Simulation summary

Mg3ZnSe4 (Cm, #8) | DFT-r2SCAN | computed band gap: 2.72 eV
ZrPtSi (1 1 0) surface (F-43m, #216), 10.7 Å film | DFT-PBE (remark: doubtful: it includes the strain energy of another functional's geometry) | surface energy: 1.97 J/m²
titanium aluminide (TiAl) (P-6m2, #187), (11-20)-oriented surface, 7.2 Å film | DFT-PBEsol | density of states within about 0.2 eV of the Fermi level: 0.904 states/eV per atom
In3Ga2P3Sb2 (Cm), neutral Ga-on-In antisite (next to 4 Sb), 30-atom cell, from the pure elements | PET-OMat-S (machine-learned potential) | formation energy: -0.37 eV